DFT results

With HSE06 ΔSCF on r2SCAN+rVV10 geometries, we obtain for a surface O atom (bonded to 2 Hf, and to C of the adsorbate; 0.2 Å above the adsorbate-free surface's top heavy atom; one of 2 alike) beside intact adsorbed CoCp(CO)2 on clean (001)-oriented monoclinic HfO2 surface (coverage 0.95 per nm²) (remark: its lab check passed, but had no case like this; the surface is metastable, as it has a lower form; a bond of the surface opens; less sure, as electrons probably drifted into a level that the hole pulls down) an O 1s core-level binding energy (CLBE, from the surface's pre-adsorption vacuum level, aligned to one measured peak) of 537.32 eV and a XPS chemical shift of O 1s from the substrate component of 1.27 eV.